Task: estimate the r2SCAN meta-GGA result for the Pb3Bi2Te6 (20-1) surface (C2/m).
Answer: surface energy 0.22 J m⁻²

Q: What does r2SCAN meta-GGA give for the Ca3PtP2 (101) surface (Pnma)?
A: The surface energy is 0.68 J m⁻².

Task: estimate the r2SCAN meta-GGA result for the TbFe6Ge4 (02-21) surface (R-3m).
Answer: surface energy 1.37 J m⁻²

Q: What does r2SCAN meta-GGA give for the (210) surface of PaB12 (Fm-3m)?
A: The surface energy is 3.12 J m⁻².

Task: estimate the r²SCAN+rVV10 result for the (0001) surface of In3W2Se7 (P-6).
Answer: surface energy 0.13 J m⁻²

Task: estimate the r2SCAN meta-GGA result for the IrAlSi6 (10-11) surface (R-3).
Answer: surface energy 1.48 J m⁻²

Q: What does r2SCAN meta-GGA give for the PbSc3Te6 (20-1) surface (C2/m) (remark: may be polar)?
A: The surface energy is 0.22 J m⁻².

Q: What does r2SCAN meta-GGA give for the MgSi10C10 (11-20) surface (R3m)?
A: The surface energy is 2.92 J m⁻².

In the lab, Ge (Fd-3m) shows a surface energy of 1.06 J/m² ({111} implied).
Task: estimate the r2SCAN meta-GGA result for the 4H-germanium (21-30) surface.
Answer: surface energy 1.18 J m⁻²

Task: estimate the r2SCAN meta-GGA result for the (20-1) surface of ScSe2 (C2/m).
Answer: surface energy 0.35 J m⁻²

Task: estimate the r2SCAN meta-GGA result for the NiNbVO6 (010) surface (C2/m).
Answer: surface energy 0.79 J m⁻²

Q: What does r2SCAN meta-GGA give for the (111) surface of Na8CaPd (Cmcm)?
A: The surface energy is 0.32 J m⁻².

Q: What does r2SCAN meta-GGA give for the Cu4ZnS5 (0001) surface (P3m1)?
A: The surface energy is 0.19 J m⁻².

Task: estimate the r²SCAN+rVV10 result for the (11-20) surface of InAl4BiSb4 (R3m).
Answer: surface energy 0.64 J m⁻²

Q: What does r²SCAN+rVV10 give for the Cs3In5Cl12 (211) surface (Im-3m)?
A: The surface energy is 0.08 J m⁻².

Task: estimate the r²SCAN+rVV10 result for the Pb4Bi3 (10-10) surface (R-3) (remark: perhaps lowered by a distortion).
Answer: surface energy 0.46 J m⁻²